We ran RPBE+D4 on magnesium diffusion in the Cu lattice (remark: the same calculation in r2SCAN missed its lab check) and found that its energy penalty for substitutional occupancy by Mg relative to its most stable state there is 0.00 eV and its relative stability of the Mg_Cu–V_Cu pair (energy above the most stable Mg state there) is 1.54 eV.
When an ordered monolayer of the thiol C12H26S (R-SH → RS* + ½ H2, R = dodecyl) on bare Nb(110) (4.34 molecules per nm², 1 per cell) is calculated with optB88-vdW on rev-vdW-DF2 geometries (remark: not checked against measurements; noisy by about 0.05 eV), the work function of the surface without the monolayer is 4.71 eV.
When cleavage through a sheet of P on Ir sites in the (111) plane of Ir [Fm-3m] (1 P per 4 primitive in-plane unit cells (planar density 3.91 × 10¹⁴ cm⁻²), electrically neutral cell, fracture plane between layers initially 2.22 Å apart) is calculated with PBEsol on rescaled r²SCAN geometries (remark: the same calculation in r2SCAN missed its lab check), the segregation energy per P atom from the bulk to the relaxed fracture surface (negative for an embrittler) is -1.34 eV and the change in relaxed work of separation ΔW_sep/W_sep,0 relative to the pure crystal is -15.9 %.
We ran ωB97M-V//ωB97X-D3(BJ) on the gas-phase dissociation CoCp(CO)(SMe2)⁻ (in loosely held pieces) → CoCp(CO)⁻ + Me2S (remark: not checked against measurements; the double hybrid and the other functionals disagree; spin-contaminated) and found that its fragmentation energy at 0 K is 0.35 eV.
When Ru(Me-amd)2(CO)2 adsorbed on Ru(10-15) precovered with 5.9 CH3 per nm² (1.69 nm² cell, Me-amd: N,N'-dimethylacetamidinate) is calculated with rev-vdW-DF2 (remark: the layer rearranges into a higher form than its reference, and a lower one may exist; the search may have missed a lower arrangement of the layer), the Bader charge on the adsorbate (net) is -1.24 e, the ΔWF on adsorption is -0.11 eV and the highest unscaled harmonic adsorbate frequency ω_max is 3087 cm-1.
We ran ωB97X-D3(BJ) on the abstraction AlCl3(g) + GeH3(g) → AlCl2(g) + GeH3Cl(g) and found that its entropy of activation at 298 K and 1 bar (doublet pathway, from separated reactants) is -118.6 J/(mol K) and its ΔZPVE from the separated reactants to the doublet TS is 3.4 kJ mol⁻¹.
We ran RPBE//rev-vdW-DF2 on the N adatom on acetylacetonate-covered Rh(111) (1.9 ligands nm⁻²) (1.57 nm² cell, acac: acetylacetonate) (remark: the same calculation in rev-vdW-DF2 missed its lab check on clean surfaces; the clean surface's cell may differ in width) and found that its coverage-induced change in adsorption energy from the clean surface (positive if weaker) is 0.05 eV.
We ran HSE06 on r²SCAN geometries on Ge:V (Fd-3m, [V] = 6.8×10²⁰ cm⁻³, 1.56% of Ge sites) (non-SOC calculation, ordered array of neutral impurities, host at its undoped r2SCAN lattice constants, conduction band edge defined at L) (remark: not checked against measurements) and found that its Ē_d,maj − EV of the lowest V d level in the CB is 0.910 eV, its lower edge of the lowest majority-spin V d band in the conduction band relative to the VBM is 0.910 eV, its top of the lowest spin-majority V d-derived band in the CB, measured from the VBM is 0.910 eV, its occupation of the lowest conduction-band V d level in the majority spin channel is 0.0 % and its localisation on the V atom of the lowest majority-spin V d band in the conduction band is 26 %.
When an iron-on-lanthanum substitution (Fe_La) in hexagonal La2O3 (net magnetization 4 μB (q = -1), 3 μB (q = -2)) is calculated with DD-r²SCAN (remark: it has rearranged away from the named sites; such values missed their lab check), the lattice relaxation energy in charge state -1, starting from the relaxed structure of charge state -2 is 1.81 eV.
We ran ωB97X-D3(BJ) on the product complex of the gas-phase ligand exchange GeH2(CH3)2 + Al(CH3)3 → GeH(CH3)3 + AlH(CH3)2 (singlet) and found that its entropy minus the summed entropies of the isolated reactants, all at 1 bar and 298 K is -152.5 J/(mol K), its length of the additional Ge-Al bond between the two reactants is 3.11 Å, its Mayer bond order of the extra germanium–aluminum bond connecting the two reactant fragments is 0.14, its length of the additional H-Al bond between the two reactants is 1.92 Å, its Mayer bond order of the extra hydrogen–aluminum bond connecting the two reactant fragments is 0.20 and its Hirshfeld charge of the first reactant fragment is 0.07 e.
When wurtzite CdS, space group P6₃mc (No. 186), doped with Br at 1.39% of the S sites (2.8×10^20 cm^-3) (ordered neutral dopants, r2SCAN+rVV10 lattice parameters of the pristine host, spin-orbit coupling neglected) is calculated with TASK on r²SCAN geometries (remark: not checked against measurements), the dopant-induced VB edge shift (host-core reference) is -0.016 eV, the unfolded spectral weight of the valence band maximum is 98 %, the Br contribution to the valence band maximum is 0.1 %, the conduction-band shift ΔEc relative to the undoped crystal, aligned at the host cores is -0.045 eV, the retained spectral weight at the conduction band minimum (CBM) is 99 % and the atom-projected weight of Br at the conduction band edge EC is 0.4 %.
We ran DFT (r2SCAN) on the germanium-magnesium pair (Ge_Al–Mg_Al) in α-Al2O3 [R-3c] (q = 0) (remark: such values missed their lab check, which had only other elements) and found that its mean initial-state Al 2p binding energy shift of 3 atoms at 2.8 Å from the defect centre, relative to the pristine crystal is -0.03 eV and its mean initial-state Al 2p binding energy shift of 2 atoms at 2.9 Å from the defect centre, relative to the pristine crystal is 0.04 eV.
We ran r²SCAN on r²SCAN+rVV10 geometries on a Br atom (bonded to Br, and to Hf of the surface) of intact adsorbed Br2 on OH-terminated m-HfO2(-111) (terminal OH: 2.3 nm⁻², bridging OH: 2.3 nm⁻²) (adsorbed at a surface density of 0.76 × 10¹⁴ per cm²) (remark: less sure, as electrons probably drifted into a level that the hole pulls down) and found that its QTAIM charge of Br in the presence of the core hole, including the hole's charge is 0.44 e and its Bader electron gain ΔN of the adsorbate in response to core ionization (overestimates the transferred charge) is 0.34.
We ran DD-PBE0 on oxygen vacancy in amorphous In–Sn–Zn–O (In:Sn:Zn = 3:1:2) (average over sites, Fermi energy at the conduction band bottom, with respect to ½O2) (remark: a learned potential made the glass; not checked against measurements) and found that its defect formation energy, q = +2 is 2.78 eV.
When the indium-silicon pair (In_Ga–Si_Ga) in α-GaN (charge +1, C1 symmetry, local vibrational mode: the 6th highest of 7, in a phonon gap) is calculated with DFT (r2SCAN) (remark: its lab check passed, but had no case like this), the ²⁸Si→³⁰Si isotope shift of the harmonic frequency for the defect's Si atom is -5.8 cm-1.
We ran binary-encounter-Bethe (BEB) theory on G0W0 levels//ωB97X-D3(BJ) on gaseous ZnH(OSiMe3) (name: hydrido(trimethylsiloxo)zinc) (remark: this method missed its lab check) and found that its maximum total ionisation cross section by electron impact is 17.7 Å².